We ran r²SCAN ΔSCF on r²SCAN+rVV10 geometries on a C atom (in C5MoO5; bonded to O and Mo; one of 3 alike) of the adsorbed product of the step Mo(CO)6 → Mo(CO)5* + CO* on bare W(110) (coverage 0.88 per nm²) (remark: not checked against measurements; the product may have lower forms) and found that its core-level C 1s binding-energy shift (relative to C bonded to O and Mo in gaseous hexacarbonylmolybdenum, after adding the adsorbate-free surface's work function) is -2.63 eV, its initial-state part of the C 1s shift (relative to C bonded to O and Mo in gaseous hexacarbonylmolybdenum, after adding the adsorbate-free surface's work function) is -0.11 eV and its final-state (screening) part of the C 1s shift (relative to C bonded to O and Mo in gaseous hexacarbonylmolybdenum, after adding the adsorbate-free surface's work function) is -2.52 eV.
When 4H-SiC (P63mc) with In on 2.08% of the Si sites (1.0×10²¹ cm⁻³) (periodic array of neutral dopants, site beside 4 C (hexagonal), at the undoped r2SCAN lattice, a competing form, moved to the site beside 4 C (quasi-cubic), site symmetry 3m) is calculated with r2SCAN (remark: not checked against measurements), the energy relative to the preferred form with site symmetry 3m is 0.05 eV, the mean nearest-neighbor distance of In is 2.126 Å, the shortest nearest-neighbor distance of In is 2.123 Å, the longest nearest-neighbor distance of In is 2.127 Å and the displacement of In from the lattice site is 0.01 Å.
When NaO4Pt3 [Pm-3n, No. 223] (r2SCAN structure) is calculated with HSE06, the mean Fermi velocity is 9.96 ×10⁵ m/s.
We ran scalar-relativistic CCSD(T) on the Pd + Cs system (two neutral atoms in free space) (lowest electronic state found, classical scattering by the repulsive part of the potential, by centre-of-mass energy) (remark: not checked against measurements; less sure, as one determinant describes the pair poorly) and found that its momentum-transfer cross section (at 1000 eV) is 2.04 Å² and its momentum-transfer cross section (at 3000 eV) is 1.10 Å².
We ran ωB97X-D3(BJ) on gaseous AlMe(AsH3)⁻ (doublet, anion of: (arsine)(methyl)aluminium) (remark: more diffuse functions might bind the anion more; the ion is at best metastable) and found that its zero-point energy is 1.535 eV.
When Ba3Ge5 [Cmcm, No. 63] (r2SCAN structure, axes b < a < c) is calculated with LAK, the ballistic conductance per area (across the (001) plane) is 0.211 ×10¹⁵ S/m², the ballistic conductance per area (across the (100) plane) is 0.183 ×10¹⁵ S/m², the ballistic conductance per area (across the (010) plane) is 0.180 ×10¹⁵ S/m², the ballistic conductance per area (across the (110) plane) is 0.196 ×10¹⁵ S/m², the ballistic conductance per area (across the (101) plane) is 0.209 ×10¹⁵ S/m² and the ballistic conductance per area (across the (011) plane) is 0.206 ×10¹⁵ S/m².
When the gas-phase dissociative electron attachment e⁻ + CuCp(OH2) → CuCp⁻ + H2O is calculated with PBE0-D3(BJ)//ωB97X-D3(BJ) (remark: not checked against measurements; a structure keeps a stray imaginary mode), the thermochemical threshold energy at 0 K is -0.03 eV.
When tetragonal (P42/nmc) HfO2 with Al on 12.5% of the cation sites, Si on 6.25% of the cation sites and compensating vacancies on 3.12% of the O sites (stress-free, one quasi-random Hf26Al4Si2O62 cell) is calculated with HSE06 (remark: not checked against measurements; the tetragonal cell is distorted, and is tetragonal only on average), the calculated band gap (counting any defect levels) is 5.90 eV.
When gaseous Mo(Me-amd)2 (name: bis(N,N'-dimethylacetamidinato)molybdenum) is calculated with ωB97X-D3(BJ), the Mo-N distance (center to ligand) is 2.178 Å, the smallest N-Mo-N angle is 61 degrees and the largest N-Mo-N angle is 180 degrees.
When substitutional yttrium in Si (charge +1, Y relaxed off the site) is calculated with r²SCAN + T-matrix (remark: not checked against measurements; rough, as its electronic state depends on the k-points; sensitive to a small gap between the defect's levels), the resonant phonon-scattering frequency is 1.7 THz.
When an individual palladium atom on otherwise adsorbate-free W2N(001) with a tetragonal β-Mo2N-type lattice (unreacted with the surface) is calculated with r²SCAN+rVV10 (remark: this method missed its lab check; the slab's magnetism may be an artefact; the surface is metastable, as it has a lower form), the binding energy against the free atom (positive if bound) is 4.81 eV.
When the reaction of H2O with InCl2(AsH2)(H2O) in water to give AsH3 and InCl2(OH)(H2O) (undissociated molecules at 1 mol/L in pure water, no explicit solvent) is calculated with PBE0-D3(BJ)/SMD//B3LYP-D4 (remark: checked against only a few measurements), the Gibbs energy of reaction at 25 °C is 61.7 kJ/mol.
When SiCl3 on the Si-terminated tetragonal MoSi2(112) surface at an initial N coverage of 7.3 atoms/nm² (1.24 nm² cell) is calculated with rev-vdW-DF2 (remark: the surface itself rearranges; the layer rearranges into a lower form than its reference; may include a further rebuilding of the surface), the net Bader charge on the adsorbate is -0.24 e, the work function change on adsorption is 0.25 eV and the highest harmonic wavenumber of the adsorbate is 546 cm-1.
When a missing aluminum atom in alpha-Al2O3 (charge +1, spin 1, about C1 symmetry) is calculated with HSE06 (remark: the state is in doubt), the net spin on all the Al atoms is -0.03 electrons and the net spin on all the O atoms is 2.03 electrons.
When the gas-phase dissociative electron attachment e⁻ + VOBr → VBr⁻ + O is calculated with r²SCAN-D4//ωB97X-D3(BJ) (remark: not checked against measurements; a ground state's spin is unsure), the thermochemical threshold energy at 0 K is 5.55 eV.
We ran transition-state theory on ωB97M(2)//PBE0-D3(BJ) on the gas-phase reaction Rh(iPr-amd)(cod) + H2 → RhH(cod) + HiPr-amd (cod: 1,5-cyclooctadiene, iPr-amd: N,N'-diisopropylacetamidinato) (remark: not checked against measurements; the saddle lies below the separated products; oxidative addition wasn't searched) and found that its log10 of the rate per molecule in s⁻¹ under 100 Pa of the co-reactant (200 °C) is -5.8, its log10 of the rate per molecule in s⁻¹ under 100 Pa of the co-reactant (300 °C) is -3.6 and its log10 of the rate per molecule in s⁻¹ under 100 Pa of the co-reactant (400 °C) is -2.6.